Simulation summary

DFT-r2SCAN predicts that Sr₂AlGe₂ [C2/m] has an electronic density of states at the Fermi level N(E_F) of 0.40 per eV per atom.